Relaxed structures from a DFT study of the reaction Al(CH3)2* → AlCH3* + CH3* (decomposition of an adsorbed fragment; the group's CH3 moves to a surface Ga atom that is bonded to its site, and its Al atom bonds to a surface As atom that is two bonds from its site) at two bonded surface atoms (Ga-CH3 and As-Al(CH3)2) on otherwise clean GaAs(110)

They can include metastable forms and reference structures, such as a clean host or a free molecule. Learned potentials proposed many of the starting structures, and made any amorphous part.

A slab (AlAs30C3Ga30H21), relaxed in r2SCAN+rVV10 with the first 24 atoms held:
85
Lattice="11.9806 0 0 0 11.2954 0 0 0 25" pbc="T T F"
H 0 0.529 6.033
H 3.994 0.529 6.033
H 7.987 0.529 6.033
H 1.997 3.73 6
H 5.99 3.73 6
H 9.984 3.73 6
H 0 6.176 6.033
H 3.994 6.176 6.033
H 7.987 6.176 6.033
H 1.997 9.378 6
H 5.99 9.378 6
H 9.984 9.378 6
As 0 1.412 7.282
As 3.994 1.412 7.282
As 7.987 1.412 7.282
Ga 1.997 2.824 7.282
Ga 5.99 2.824 7.282
Ga 9.984 2.824 7.282
As 0 7.06 7.282
As 3.994 7.06 7.282
As 7.987 7.06 7.282
Ga 1.997 8.472 7.282
Ga 5.99 8.472 7.282
Ga 9.984 8.472 7.282
Ga 4.003 5.571 9.243
Ga 7.981 5.57 9.239
Ga 11.978 5.571 9.238
Ga 0 11.221 9.243
Ga 3.994 11.216 9.23
Ga 7.986 11.224 9.244
As 1.998 4.166 9.291
As 5.991 4.152 9.305
As 9.982 4.161 9.291
As 1.996 9.806 9.293
As 5.992 9.807 9.293
As 9.983 9.809 9.292
As 4 1.344 11.227
Ga 1.995 8.364 11.247
As 7.985 1.325 11.262
As 11.976 1.326 11.264
Ga 1.99 2.747 11.262
Ga 9.977 2.748 11.266
Ga 6.005 2.761 11.306
As 3.997 6.949 11.279
As 7.99 6.955 11.266
As 11.975 6.952 11.265
Ga 5.995 8.373 11.253
Ga 9.982 8.382 11.256
As 1.989 9.82 13.225
As 6.015 9.826 13.234
As 9.966 9.83 13.237
Ga 4.005 11.211 13.209
As 5.999 4.108 13.331
As 2.009 4.178 13.269
As 9.971 4.173 13.267
Ga 7.951 5.581 13.329
Ga 11.973 5.584 13.332
Ga 11.967 11.233 13.311
Ga 7.986 11.294 13.344
Ga 4.048 5.578 13.353
Ga 1.872 2.342 14.818
Ga 9.94 2.335 14.833
Ga 1.983 8.002 14.807
Ga 6.005 8.011 14.823
Ga 9.983 8.006 14.804
As 4.027 1.315 15.242
Ga 6.147 2.734 15.382
As 7.994 1.127 15.498
As 11.924 1.124 15.493
As 3.991 6.844 15.488
As 7.995 6.816 15.479
As 11.975 6.809 15.477
H 1.384 9.972 16.626
H 6.433 10.024 16.657
Al 3.904 10.658 16.697
H 5.013 4.334 17.047
C 5.932 3.746 17.057
H 6.776 4.423 17.197
C 2.201 9.975 17.353
C 5.613 10.017 17.382
H 2.302 8.975 17.783
H 5.536 9.021 17.827
H 5.901 3.044 17.893
H 1.85 10.637 18.155
H 5.947 10.7 18.174

A slab (AlAs30C3Ga30H21), relaxed in r2SCAN+rVV10 with the first 24 atoms held:
85
Lattice="11.9806 0 0 0 11.2954 0 0 0 25" pbc="T T F"
H 0 0.529 6.033
H 3.994 0.529 6.033
H 7.987 0.529 6.033
H 1.997 3.73 6
H 5.99 3.73 6
H 9.984 3.73 6
H 0 6.176 6.033
H 3.994 6.176 6.033
H 7.987 6.176 6.033
H 1.997 9.378 6
H 5.99 9.378 6
H 9.984 9.378 6
As 0 1.412 7.282
As 3.994 1.412 7.282
As 7.987 1.412 7.282
Ga 1.997 2.824 7.282
Ga 5.99 2.824 7.282
Ga 9.984 2.824 7.282
As 0 7.06 7.282
As 3.994 7.06 7.282
As 7.987 7.06 7.282
Ga 1.997 8.472 7.282
Ga 5.99 8.472 7.282
Ga 9.984 8.472 7.282
Ga 0 5.568 9.235
Ga 4.001 5.57 9.237
Ga 7.979 5.575 9.243
Ga 4 11.212 9.228
Ga 7.987 11.227 9.242
Ga 11.975 11.208 9.22
As 2 4.169 9.285
As 5.993 4.152 9.31
As 9.978 4.165 9.299
As 1.997 9.797 9.315
As 6.001 9.805 9.291
As 9.974 9.802 9.292
As 0.006 1.358 11.189
As 3.996 1.353 11.202
As 7.983 1.323 11.263
Ga 9.969 2.743 11.277
Ga 2.006 2.77 11.267
Ga 6.001 2.758 11.315
As 7.985 6.919 11.299
As 11.946 6.944 11.273
As 4.029 6.954 11.271
Ga 1.995 8.311 11.255
Ga 6.012 8.385 11.26
Ga 9.961 8.375 11.259
Ga 4.001 0.009 13.228
As 2.022 4.208 13.219
As 9.979 9.846 13.224
As 5.979 9.85 13.23
Ga 11.972 11.268 13.183
As 9.99 4.093 13.337
Ga 0.005 5.559 13.33
Ga 4.048 5.564 13.322
As 2.002 9.842 13.278
Ga 7.974 11.266 13.325
As 5.973 4.04 13.383
Ga 7.945 5.506 13.37
Ga 1.994 7.935 14.819
Ga 6.003 8.022 14.791
Ga 9.978 8.012 14.776
Ga 9.852 2.245 14.942
As 0.123 1.295 15.241
Ga 2.033 2.898 15.242
As 3.89 1.243 15.303
As 7.929 0.995 15.549
Ga 6.089 2.637 15.468
As 4.024 6.821 15.459
As 7.992 6.832 15.467
As 11.95 6.805 15.462
Al 2.001 11.073 15.861
C 1.932 3.822 16.98
C 5.92 3.711 17.103
H 0.949 4.279 17.101
H 5.025 4.333 17.073
H 2.689 4.602 17.053
H 6.793 4.359 17.2
C 1.915 9.799 17.336
H 2.784 9.144 17.429
H 1.006 9.197 17.371
H 2.09 3.1 17.784
H 5.869 3.045 17.966
H 1.907 10.443 18.226

A slab (AlAs30C3Ga30H21), relaxed in r2SCAN+rVV10 with the first 24 atoms held:
85
Lattice="11.9806 0 0 0 11.2954 0 0 0 25" pbc="T T F"
H 0 0.529 6.033
H 3.994 0.529 6.033
H 7.987 0.529 6.033
H 1.997 3.73 6
H 5.99 3.73 6
H 9.984 3.73 6
H 0 6.176 6.033
H 3.994 6.176 6.033
H 7.987 6.176 6.033
H 1.997 9.378 6
H 5.99 9.378 6
H 9.984 9.378 6
As 0 1.412 7.282
As 3.994 1.412 7.282
As 7.987 1.412 7.282
Ga 1.997 2.824 7.282
Ga 5.99 2.824 7.282
Ga 9.984 2.824 7.282
As 0 7.06 7.282
As 3.994 7.06 7.282
As 7.987 7.06 7.282
Ga 1.997 8.472 7.282
Ga 5.99 8.472 7.282
Ga 9.984 8.472 7.282
Ga 4.006 5.566 9.234
Ga 7.979 5.575 9.247
Ga 11.976 5.564 9.232
Ga 3.997 11.215 9.233
Ga 7.987 11.23 9.243
Ga 11.978 11.21 9.224
As 5.994 4.147 9.314
As 2 4.168 9.283
As 9.977 4.16 9.302
As 1.997 9.798 9.304
As 6.001 9.81 9.29
As 9.973 9.807 9.292
As 3.993 1.346 11.223
As 0.007 1.351 11.205
Ga 1.997 8.321 11.245
As 7.982 1.326 11.268
Ga 9.973 2.741 11.283
Ga 2.005 2.771 11.266
Ga 5.996 2.755 11.322
As 7.985 6.923 11.303
As 4.033 6.963 11.254
As 11.944 6.953 11.256
Ga 6.013 8.392 11.26
Ga 9.962 8.383 11.259
As 2.021 4.251 13.191
As 2.002 9.799 13.233
As 5.979 9.856 13.239
As 9.982 9.853 13.231
Ga 0.026 11.234 13.19
Ga 3.966 11.263 13.236
As 9.994 4.093 13.345
Ga 4.054 5.591 13.308
Ga 11.976 5.585 13.315
Ga 7.977 11.272 13.329
As 5.968 4.043 13.391
Ga 7.947 5.508 13.375
Ga 1.995 7.945 14.794
Ga 6.002 8.023 14.792
Ga 9.979 8.014 14.777
Ga 9.859 2.252 14.968
As 0.167 1.335 15.204
Al 2.027 2.967 15.23
As 3.863 1.299 15.265
Ga 6.108 2.651 15.488
As 4.018 6.831 15.462
As 7.992 6.833 15.47
As 11.956 6.814 15.463
As 7.934 0.998 15.559
Ga 2.025 11.288 16.212
C 1.94 3.857 16.976
C 5.936 3.721 17.126
H 0.969 4.337 17.127
H 5.071 4.382 17.074
H 2.707 4.626 17.095
H 6.834 4.329 17.255
H 1.002 9.276 17.422
H 2.787 9.249 17.568
C 1.898 9.881 17.562
H 2.078 3.129 17.784
H 5.83 3.052 17.982
H 1.824 10.391 18.526
